Computed values

* amorphous In-Zn-O with In:Zn = 1:2, O atom (bonded to 1 In and 3 Zn; 4.00 Å from the defect) at an O vacancy with one H 4.2 Å away (charge -1; as H on metal; the missing O was bonded to 2 In and 2 Zn; the metals nearest to the vacant site are In at 1.6 Å, Zn at 2.0 Å, Zn at 2.5 Å, In at 3.1 Å and Zn at 3.3 Å): HSE06 on r2SCAN geometries (remark: such values missed their lab check; a learned potential made the glass; it may ionize in a larger cell; metals trap two of the electrons, and in HSE06 such forms are almost never as stable as charge +1) ¹⁷O quadrupolar coupling constant C_Q -0.87 MHz
* amorphous In-Ga-Zn-O (In:Ga:Zn = 1:2:1), O atom (bonded to 1 In and 2 Ga; 3.58 Å from the defect) at an O vacancy holding one H (charge +1; as H on metal; the missing O was bonded to 1 In, 1 Ga and 1 Zn; nearest metals Zn at 2.0 Å, Ga at 2.0 Å, In at 2.9 Å, Ga at 3.1 Å and Ga at 3.2 Å): LAK on r2SCAN geometries (remark: such values missed their lab check; a learned potential made the glass; the sign means little, as η is near 1) ¹⁷O quadrupolar coupling constant C_Q -3.49 MHz
* CH2C(CH2)NCHC/NiSi2(111) (Si-terminated, Si precoverage 15.6 nm⁻²), 1.15 nm² surface supercell: RPBE//rev-vdW-DF2 (remark: the same calculation in rev-vdW-DF2 missed its lab check on clean surfaces; the surface itself rearranges) ΔE_form with CH4, NH3 and H2 gases as the energy reference 8.59 eV, change in E_ads with respect to the pristine surface (positive = less strongly bound) 0.62 eV
* one zirconium atom incorporated substitutionally on the tantalum sublattice 3.7 Å beneath the epsilon-TaN(10-11) surface terminated by nitrogen: rev-vdW-DF2 Zr height above the topmost atoms of the clean surface -3.68 Å, off-center displacement of Zr 0.02 Å, distance between Zr and the closest N atom 2.20 Å, distance between Zr and the closest Ta atom 2.94 Å, net Bader charge of Zr 1.87 e, maximum host-atom displacement Δr_max 0.09 Å
* wurtzite-structure ZnS with 4.17% of its cation sites occupied by Mg, fully relaxed, single Zn46Mg2S48 SQS: r2SCAN (remark: not checked against measurements) open-circuit longitudinal sound velocity along the c axis 6.07 km/s
* ZnO, Mo_Zn, charge +2, spin 1, about C3v symmetry, nucleus: Zn with 4 O at 1.96 to 2.03 Å, 3.45 Å from the atom with the most spin, mean of 3 alike: DD-PBE0 on HSE06 geometries (remark: the isotropic part lacks core polarization) a_iso(⁶⁷Zn) 4.60 MHz, b(⁶⁷Zn) (hyperfine convention A∥ = a + 2b) 0.26 MHz
* amorphous In-Ga-O with In:Ga = 1:5, Ga atom (bonded to 5 O at 1.86 to 1.98 Å) (the higher in coupling of 2 such), defect-free quenched configuration #7: LAK on r2SCAN geometries (remark: such values missed their lab check; a learned potential made the glass) quadrupole interaction constant C_Q of the ⁷¹Ga nucleus -13.7 MHz
* 6-layer MoS2 stacked AbA BcB CaC BcB CaC BcB from bottom to top, site order: bottom to top, uppercase = anion: rev-vdW-DF2 (remark: not checked against measurements) interplanar spacing across the van der Waals gap between layers 1 and 2 from the bottom 3.016 Å, interplanar spacing across the van der Waals gap between layers 2 and 3 from the bottom 3.015 Å, interplanar spacing across the van der Waals gap between layers 3 and 4 from the bottom 3.016 Å, interplanar spacing across the van der Waals gap between layers 4 and 5 from the bottom 3.016 Å, interplanar spacing across the van der Waals gap between layers 5 and 6 from the bottom 3.016 Å